First-principles data

An H atom (of a hydroxyl; nearest O at 0.980 and 2.10 Å; its O has Zn at 1.98 Å (which has 4 O), In at 2.20 Å (6 O), In at 2.46 Å (6 O)) at interstitial H (charge +1; as a hydroxyl; nearest metals Zn at 2.4 Å, In at 2.7 Å, In at 2.9 Å, Zn at 2.9 Å and In at 2.9 Å) in amorphous InGaZnO4 was studied in r2SCAN (remark: such values missed their lab check, which had only other elements; a learned potential made the glass; includes a lasting rearrangement of the glass), where its ²H QCC (C_Q) equals 0.253 MHz and its EFG asymmetry parameter η equals 0.01.